Computed values

With HSE06-D3(BJ) on r²SCAN+rVV10 geometries, we obtain for one HF molecule on suspended monolayer 1H-MoS2 with a single-ring hole, three Mo and three S columns in top view removed (remark: r2SCAN+rVV10 missed its lab check on the few such cases measured; the empty sheet may be in a higher spin state; one such state, which may not be the lowest) an energy relative to the free gas (dissociated and chemisorbed) of -2.24 eV. Calculations on a complex of As at the N position and Fe at the Ga position (As(N)–Fe(Ga)) in wurtzite gallium mononitride (charge +1, spin 2, about C3v symmetry, nucleus: Ga with 3 N at 1.92 to 1.93 Å and 1 As at 2.32 Å, 3.83 Å from the atom with the most spin, mean of 3 alike) with DD-PBE0 on HSE06 geometries (remark: may be spin-contaminated; the isotropic part lacks core polarization) yield an isotropic ⁶⁹Ga hyperfine coupling a of 7.47 MHz and an axial ⁶⁹Ga hyperfine coupling b (A∥ = a + 2b) of 1.03 MHz. With LAK ΔSCF on r²SCAN geometries, we obtain for an In atom (with a share of the trapped electrons; neighbours O at 2.12, 2.23, 2.36 and 2.37 Å; nearest metal Zn at 2.66 Å; 3.88 Å from the defect) at an O vacancy with one H 6.0 Å away (charge -1; as H on metal; the missing O was bonded to 1 In and 2 Ga; the metals nearest to the vacant site are In at 2.0 Å, Zn at 2.3 Å, Ga at 2.5 Å, Ga at 3.0 Å and In at 3.1 Å) in amorphous 2:3:1 indium-gallium-zinc oxide (remark: not checked against measurements; a learned potential made the glass; it may ionize in a larger cell; metals trap two of the electrons, and in HSE06 such forms are almost never as stable as charge +1; without the cell's charged background, about 0.2 eV higher per unit of positive charge) a core-level In 3d binding-energy shift (relative to its element's mean in the defect-free film) of -0.35 eV. Calculations on interstitial H in the SiO2/Si(110) interface region (0.3 Å into the Si from interface 1, bonded to 1 Si at charge +1, bonded to 1 Si at charge -1) with HISS (remark: one site in one model; shallow levels aren't counted) yield a stable charge with the Fermi level at the VBM of Si of 1 e and a stable charge with the Fermi level at the CBM of Si of -1 e. With vdW-DF2, we obtain for EtOH/Ru(10-10) (clean surface) (molecular adsorption, coverage 1.09 nm⁻²) (remark: the same calculation in r2SCAN+rVV10 missed its lab check) an adsorption energy (negative if bound) of -0.77 eV. Calculations on an ordered monolayer of the amine C18H39N (R-NH2 → RNH2*, R = octadecyl) on bare α-Al2O3(1-102) (2.74 molecules per nm², 2 per cell) with r²SCAN+rVV10 on rev-vdW-DF2 geometries (remark: this kind of calculation missed its lab check; such changes were mostly too negative) yield a change in work function on coating (the step in the vacuum level, with no band bending) of -1.84 eV. Calculations on an Zn atom inserted into amorphous Ni50Ta50 (initial guess: largest voids, structure relaxed, mean across sites) with DFT-r2SCAN (remark: a learned potential made the glass) yield a Bader charge of Zn (at rest) of -0.38 e, a Bader volume of Zn (at rest) of 13.4 Å³, a magnetic moment of Zn (at rest) of 0 μB and a distance from Zn to its nearest atom (at rest) of 2.36 Å. Calculations on a Ga atom (bonded to 5 O at 1.86 to 2.00 Å) in amorphous indium-gallium oxide (1:2 In:Ga) (no defects, quench #3) with DFT-r2SCAN (remark: such values missed their lab check; a learned potential made the glass) yield a quadrupole coupling C_Q of ⁷¹Ga of 10.6 MHz and a field-gradient asymmetry η of 0.86. With LAK ΔSCF on r²SCAN geometries, we obtain for an N atom (bonded to 5 Ti at 2.01 to 2.11 Å; 2.2 Å from the defect's centre; 2.0 Å into the electrode from the electrode's outer plane) at a Ti vacancy (4.2 Å into the electrode from the electrode's outer plane) in a stack of HfO2 (monoclinic, (010) orientation) between TiN(001) electrode layers (remark: atoms' shifts narrowly missed their lab check; one small model of the interface; the stack has a lower, rebuilt form) a core-level N 1s binding energy (from the Fermi level, calibrated to one measured line) of 396.54 eV and a core-level N 1s binding-energy shift (relative to the mean line inside the electrode without the defect) of -0.43 eV. Calculations on the reaction CO* → C* + O* on Si/Ti-terminated C54-TiSi2(131) (axes a < b < c) with harmonic transition-state theory on RPBE//rev-vdW-DF2 (remark: the surface itself rearranges) yield a log10 of the backward rate constant in s⁻¹ (300 °C, per site at unit coverages) of -4.1. Calculations on an N atom (bonded to 2 C and Zr, and to Si of the surface) of intact adsorbed Zr(NMe2)4 on F/Si(100)-(2×1) (1 ML, one F per dimer atom) (surface coverage 0.85 nm⁻²) with HSE06 ΔSCF on r²SCAN+rVV10 geometries (remark: its lab check passed, but had no case like this; at best metastable, as a reacted form is lower) yield a core-level N 1s binding energy (from the vacuum level of the adsorbate-free surface, calibrated to one measured line) of 405.11 eV. With rev-vdW-DF2//r²SCAN+rVV10, we obtain for the reaction InMe2* → InMe* + Me* (further dissociation; following InMe3 → InMe2* + Me*; the grafted In is bonded to two Ge of the surface) on bare Ge(100), with buckled dimers (p(2×2)) (surface cell area 1.28 nm²) (remark: not checked against measurements) an activation barrier of 0.33 eV and a reverse barrier of 0.97 eV. Calculations on the band of the Hf-Cl stretch of Cl bonded to Hf (one mode per cell) at the reacting site after the step HfCl3* → HfCl2* + Cl* (earlier: HfCl4 dissociates at its bond to Cl) on adsorbate-free monoclinic HfO2(-111) (1.3 nm² supercell) with r²SCAN+rVV10 (remark: not checked against measurements; the product may have lower forms; less sure, as it couples to atoms that were held) yield an infrared intensity (per cell, field normal to the surface) of 56 km/mol. With RPBE-D3//r²SCAN+rVV10, we obtain for SF6 on unpassivated hexagonal La2O3(0001) (molecular adsorption, coverage 0.83 nm⁻²) (remark: not checked against measurements; at best metastable, as a reacted form is lower in r2SCAN+rVV10) an adsorption energy (negative if bound) of -0.20 eV. With binary-encounter-Bethe (BEB) theory on Hartree-Fock orbitals with an ωB97M-V threshold, we obtain for gaseous IrCp(NMe3) (name: (cyclopentadienyl)(trimethylamine)iridium) (remark: not checked against measurements) a total electron-impact ionization cross section at 8 eV of 0.919 Å² and a total electron-impact ionization cross section at 10 eV of 2.36 Å². With DFT (LDA), we obtain for Si,Sn co-doped antipolar orthorhombic Pbca ZrO2 with 6.25% Si and 6.25% Sn on the cation sites (fully relaxed, single Zr28Si2Sn2O64 SQS) (remark: not checked against measurements; the monoclinic phase is strongly distorted; a more distorted form of the stress-free monoclinic phase is lower) an energy relative to the monoclinic phase of 44.3 meV per formula unit.